formula  functional  remark  thermochemical threshold at 0 K [eV]
gas-phase dissociative ionization e⁻ + AsH2Me → AsH2 + CH3⁺ + 2 e⁻  B2GP-PLYP-D3(BJ)//ωB97X-D3(BJ)  not checked against measurements  12.36